According to HSE06, the Hf-Hf pair (Hf_{Si}–Hf_{Si}) in β-silicon nitride has a binding energy (positive if they attract) (Fermi level at the valence band's top) of 0.00 eV, a binding energy (positive if they attract) (Fermi level at mid-gap) of 0.00 eV and a binding energy (positive if they attract) (between neutral defects) of 0.00 eV.
At the r²SCAN level, the dilute limit of Mn doping in LaIrIn2 in Cmcm (remark: it replaces In) shows a heat of solution at saturation of 0.20 eV, a change of volume of -4.6 Å³ per solute atom and a solute moment of 4.1 μB.
According to r²SCAN, a neutral Mn monovacancy (V_{Mn}) in tetragonal MnFeAs in P4/nmm (Mn-rich) has a defect formation energy of 0.27 eV.
At the HSE06 level, a Te monovacancy (V_{Te}) in ordered Mg0.5Cd0.5Te0.75Se0.25 in C2 (at (0, 0.26, 0), Wyckoff 2a) (remark: further charges may be stable) shows a transition level above valence band (+2/0) of 1.30 eV and a transition level below conduction band (+2/0) of 1.03 eV.
At the r²SCAN level, the (100) surface of Ni2Pt in C2/m (ending in NiPt over 2 Ni) shows an outer atoms move out from slab middle (Pt) of -0.02 Å and an outer atoms move out from slab middle (Ni) of -0.07 Å.
At the r²SCAN with HSE06 band edges level, a native O interstitial (O_{i}) in NaLi3SiO4 in I4_1/a (at the allowed chemical potentials that minimize its formation energy) shows a formation energy with Fermi level at valence band top (charge +1) of 1.45 eV, a formation energy with Fermi level at valence band top (charge 0) of 2.42 eV, a formation energy with Fermi level at valence band top (charge -1) of 5.45 eV and a formation energy with Fermi level at valence band top (charge -2) of 9.65 eV.
At the r²SCAN level, a neutral Ga vacancy in ScFe6Ga6 in Immm (site 4g at 0 0.33 0, Ga-rich) shows a defect formation energy of 2.09 eV.
According to r²SCAN, the (110) surface of CaAlSiO4F in C2/c (ending in SiO over O, from the bulk band edges) has an electron affinity of 3.28 eV.
At the r²SCAN with HSE06 band edges level, Mg vacancy in Mg2ZnS3 in Cc (site 4a at 0 0.08 0, in the growth that favours it most) (remark: further charges may be stable) shows a formation energy with Fermi level in mid gap of 1.81 eV.
At the r²SCAN+rVV10 level, the (010) surface plane of Tb6CoTe2 in Pmc2_1 (outermost layer Tb, subsurface Te) shows a tensile surface stress averaged over directions of 0.0 N/m.
At the r²SCAN with HSE06 band edges level, a native O interstitial (O_{i}) in brookite titanium dioxide (at the allowed chemical potentials that minimize its formation energy) (remark: further charges may be stable) shows a formation energy with Fermi level in mid gap of 2.89 eV.
At the r²SCAN level, the (01-12) surface plane of NiCr3(SO4)6 in R3 (outermost layer O, subsurface a half-occupied layer of O and O) shows a work function of 8.09 eV.